Simulation summary

Formula  Case  Functional  Result
Na–Ag pair (neutral atoms, isolated)  lowest of the calculated electronic states  scalar-relativistic r²SCAN  E(HOMO) at a distance of 0.2 Å -5.51 eV; E(HOMO) at a distance of 0.25 Å -5.34 eV; E(HOMO) at a distance of 0.3 Å -5.23 eV; E(HOMO) at a distance of 0.35 Å -5.09 eV; E(HOMO) at a distance of 0.4 Å -4.90 eV; E(HOMO) at a distance of 0.45 Å -5.07 eV
Pd–Sb pair (neutral atoms, isolated)  lowest of the calculated electronic states  scalar-relativistic r²SCAN  E(HOMO) at a distance of 1.4 Å -5.08 eV; E(HOMO) at a distance of 1.5 Å -4.91 eV; E(HOMO) at a distance of 1.6 Å -4.81 eV; E(HOMO) at a distance of 1.8 Å -4.65 eV; E(HOMO) at a distance of 2 Å -4.71 eV; E(HOMO) at a distance of 2.2 Å -4.84 eV
Ga–Sr pair (neutral atoms, isolated)  lowest of the calculated electronic states  scalar-relativistic r²SCAN  E(HOMO) at a distance of 0.25 Å -4.34 eV; E(HOMO) at a distance of 0.3 Å -3.33 eV; E(HOMO) at a distance of 0.35 Å -4.32 eV; E(HOMO) at a distance of 0.4 Å -2.17 eV; E(HOMO) at a distance of 0.45 Å -2.37 eV; E(HOMO) at a distance of 0.5 Å -3.39 eV
an isolated pair of neutral Si and Tc atoms  lowest electronic state found  scalar-relativistic r²SCAN  E(HOMO) at a distance of 1.1 Å -3.87 eV; E(HOMO) at a distance of 1.2 Å -3.54 eV; E(HOMO) at a distance of 1.3 Å -3.53 eV; E(HOMO) at a distance of 1.4 Å -3.27 eV; E(HOMO) at a distance of 1.5 Å -4.06 eV; E(HOMO) at a distance of 1.6 Å -4.27 eV